Computed values

Compound & Space group & Case & Method & Result \\
\hline
NaAgIn$_{2}$Se$_{3}$Te & P1 & - & LMBJ & harmonic average of the effective mass of holes over crystal directions 0.685 m_0 \\
TaTiC & Pmmn & at the lattice parameters of ZrTiC & DFT-HSE06 & computed bandgap energy 0.00 eV \\
LaSF & R-3m & - & DFT-r2SCAN & static dielectric constant ε$_{0}$ 14.2 \\
Si3GeTe4I4 & P1 & -2.25% biaxial strain in the (010) plane, other dimensions held & PET-OMat-S+D3(BJ) (machine-learned potential) & strain energy 4.628 meV per atom; mean in-plane stress (negative in compression) -1.020 GPa \\